Computed values

- CaIrSiO6 (space group P-31c): DFT-r2SCAN formation energy -2.07 eV per atom
- TlBS2 (space group R-3m): DFT-r2SCAN shear modulus 11.7 GPa, Young's modulus 29.7 GPa, Poisson ratio 0.27, density 5.42 g/cm³, hydrostatic bulk modulus 21.4 GPa, universal anisotropy index 3.7